* baddeleyite-type hafnium dioxide, point defect F_{O}, on the O site with 3 Hf neighbours at a mean 2.08 Å, net spin 1 μB at charge 0 and 0 μB at charge -1: HSE06 hybrid DFT (remark: the host also self-traps holes; such energies were too low in their lab check) vertical emission energy if radiative (hole capture at charge -1) 4.87 eV
* beta-trisilicon tetranitride (#176), Si_{N}–V_{N} complex, on the N site with 3 Si neighbours at a mean 1.73 Å and the N site with 3 Si neighbours at a mean 1.74 Å, net spin 1 μB at charge +1 and 0 μB at charge 0, in a metastable form at charge +1: HSE06 hybrid DFT (remark: such energies were too low in their lab check) vertical emission energy if radiative (electron capture at charge +1) 3.35 eV, vertical photoionization energy (electron release from charge 0) 5.14 eV, vertical emission energy if radiative (hole capture at charge 0) 0.62 eV, vertical photoionization energy (hole release from charge +1) 2.42 eV
* diamond cubic Si (Fd-3m), interstitial Ta, net spin 2 μB at charge +1 and 1 μB at charge 0: HSE06 hybrid DFT (remark: the spin is unsure; such energies were too low in their lab check) vertical emission energy if radiative (electron capture at charge +1) 0.43 eV, vertical photoionization energy (electron release from charge 0) 0.59 eV, vertical emission energy if radiative (hole capture at charge 0) 0.55 eV, vertical photoionization energy (hole release from charge +1) 0.71 eV
* 4H-carborundum (#186), point defect C_{i}, net spin 2 μB at charge 0 and 1 μB at charge -1, in a metastable form at charge -1: HISS (remark: the spin is unsure; such values missed their lab check) vertical emission energy if radiative (electron capture at charge 0) 0.07 eV, vertical photoionization energy (electron release from charge -1) 0.84 eV, vertical emission energy if radiative (hole capture at charge -1) 2.84 eV, vertical photoionization energy (hole release from charge 0) 3.61 eV
* alpha-quartz SiO2 (P3221), interstitial N, net spin 1 μB at charge 0 and 0 μB at charge -1: r2SCAN meta-GGA (remark: such energies were too low in their lab check) vertical emission energy if radiative (electron capture at charge 0) 0.62 eV, vertical photoionization energy (electron release from charge -1) 4.99 eV, vertical emission energy if radiative (hole capture at charge -1) 1.62 eV, vertical photoionization energy (hole release from charge 0) 5.99 eV
* wurtzite gallium mononitride (#186), Mn_{Ga}–V_{Ga} complex, net spin 1 μB at charge +2 and 2 μB at charge +1: HISS (remark: the spin is unsure; may be a broken-symmetry spin state; such values missed their lab check) vertical emission energy if radiative (electron capture at charge +2) 2.27 eV, vertical photoionization energy (electron release from charge +1) 3.77 eV, vertical emission energy if radiative (hole capture at charge +1) 0.29 eV, vertical photoionization energy (hole release from charge +2) 1.78 eV